DFT results

crystal; space group; system; method; result
manganese ruthenium germanide (Mn2RuGe); F-43m; -; DFT (r2SCAN); total magnetic moment per atom 0.00 μB per atom
Ti2Ge3Si; Pmma; (102) surface; DFT (r2SCAN); surface energy per unit area 1.25 J/m²
ordered In0.25Ga1.75Se5; Cm; -; rev-vdW-DF2; cell volume per atom 25.3 Å³ per atom
ordered Mg0.5Zn0.5S; Pna21; -; r²SCAN, without spin-orbit coupling, over all directions; m_e* 0.26 mₑ